Calculated properties

formula & case & functional & remark & defect level (0/-2) above E$_V$ of a-InGa$_3$Zn$_2$O$_8$ [eV] \\
\hline
interstitial O atom in the vicinity of the a-HfO$_2$/a-InGa$_3$Zn$_2$O$_8$ interface & in amorphous HfO$_2$, 4.1 Å away from interface 2, relaxed coordination 2 × Hf + 1 × O in charge state 0 and 5 × Hf in charge state -2 & DFT-r2SCAN & one site in one model; not converged with the cell's size; its depth differs with its charge; the same calculation in HSE06 missed its lab check & 0.78 \\